DFT results

* HfRhGe (Pnma), (112) surface: r2SCAN surface energy 1.82 J/m²
* Co1 Ni2 (Immm), Cu interstitial (Cu_{i}): r2SCAN (remark: with one Ni atom pushed out of its site, with the framework broken) binding energy of one added Cu atom -4.49 eV
* Rh3Te8 (R-3), (10-11) surface: RPBE adsorption energy of H by RPBE -0.172 eV, adsorption energy of CO by RPBE -1.06 eV, adsorption energy of H less that of CO by RPBE 0.89 eV
* brownmillerite-type dicalcium aluminate: HSE06 with spin-orbit coupling where it matters, over all directions mean electron effective mass 0.49 electron masses
* MnSn2 (manganese distannide) (I4/mcm), (101) surface plane: r2SCAN work function 4.16 eV
* Ca7 In1 Mg24 O32 (Fmmm): r2SCAN0 volume 10.3 Å³ per atom
* Pb1 S2 Sn1 (Pmc21): HSE06+D3 net magnetic moment 0.00 μB per atom
* Hf1 N4 Sc4 (R-3m), C interstitial (C_{i}): r2SCAN binding energy of one added C atom 2.27 eV, volume that one added C atom takes up 0.1 Å³, change of the cell's net moment with one C atom added 0.00 μB
* MgZrO3 (magnesium zirconate) (R-3): r2SCAN hole self-trapping energy 0.75 eV, depth of the self-trapped hole's level 2.03 eV, depth of the level of a hole self-trapped on O 2.03 eV
* Pd5Au3 (Cmmm), (221) surface: r2SCAN adsorption energy of H by r2SCAN -0.74 eV, adsorption energy of S by r2SCAN -1.742 eV, adsorption energy of H less that of S by r2SCAN 1.00 eV
* Ni7 Pt1 Si8 (P-1), Ir at infinite dilution: r2SCAN heat of solution of Ir -1.57 eV, heat of solution of Ir at saturation 0.02 eV, change of volume by one atom of Ir -1.3 Å³
* Sc1 Se3(001) surface (P21/m): r2SCAN+rVV10 surface energy 0.17 J/m²
* MgSnO3 (R3c): r2SCAN bulk modulus 175 GPa
* Ga1 Ge1 Ti1 (Cmcm), neutral vacancy on the Ti sublattice (V_{Ti}), Ti-rich conditions: r2SCAN formation energy 2.52 eV
* pyroxene CaCoGe2O6: r2SCAN+U free energy of adsorbed OH 0.79 eV, overpotential of oxygen evolution 0.82 V, free energy of the step from OH to O 2.05 eV, distance from 1.6 eV of the free energy of the step from OH to O 0.45 eV
* Bi2 Pb5 S8 (P-3m1): HSE06 computed band gap 0.93 eV
* In1 Sc1 Te3 (R3m): HSE06+D3 computed least direct gap 1.59 eV, computed band gap with spin-orbit coupling 0.83 eV, density 5.81 g/cm³, energy above competing phases 17 meV/atom
* γ-lead tetragermanate: r2SCAN static permittivity that screens a point charge 14.1
* Ga2SnTe (I-42d), (211) surface: r2SCAN+rVV10 surface energy 0.64 J/m²
* Ni4 V1 Zn3 (I4/mmm): r2SCAN, from the Fermi surface mean plasma frequency 3.42 eV
* L10 MnPd (P4/mmm): r2SCAN shear modulus 73 GPa, Young's modulus 188 GPa
* Zr2CdN (Cmcm): r2SCAN elongation of the equilibrium shape 1.05, flatness of the equilibrium shape 1.285, share of the equilibrium shape on its main form of face 29 %, mean surface energy of the equilibrium shape 1.54 J/m², formation energy of a 5 nm particle -0.878 eV per atom, sphericity of the equilibrium shape 0.91
* ordered Mg0.2Cd0.8Se (I-4), Cl interstitial (Cl_{i}): the study of a defect (r2SCAN+rVV10, against HSE06's band edges) defect's formation energy in mid-gap, under the growth that favours it 2.21 eV, interstitial's formation energy in mid-gap, from its element 0.30 eV
* C1 Ni26 Si26 Zr13 (I4/m), spin-paired calculation: r2SCAN computed band gap 0.00 eV
* Cu16 S32 Sn7 W1 Zn8 (I-4): HSE06 computed band gap 1.06 eV
* B36 Sc8 Ta1 Ti9 (R-3m): r2SCAN shear modulus 247 GPa, Young's modulus 548 GPa
* Fe4 Ge8 Ho1 O28 Y3 (P1), Si interstitial (Si_{i}): r2SCAN+U (remark: 4f moments left out) volume that one added Si atom takes up 43.0 Å³, change of the cell's net moment with one Si atom added 2 μB
* Ba1 Bi1 Cu1 (P63/mmc): r2SCAN+rVV10 bulk modulus 45 GPa
* S3 Sn1 Sr1 (Pnma): HSE06 computed least direct gap 1.93 eV, computed band gap with spin-orbit coupling 1.61 eV
* In1 Sc1(110) surface (P4/mmm): r2SCAN (remark: on (110), next to In and Sc) energy of H2's fragments side by side in r2SCAN 0.08 eV
* Fe1 Si1 Sm1 (P4/nmm): r2SCAN shear modulus 44 GPa, Young's modulus 112 GPa
* Cd2 Se1 Te2 Zn1(110) surface (Cmc21): r2SCAN+rVV10 surface energy 0.38 J/m²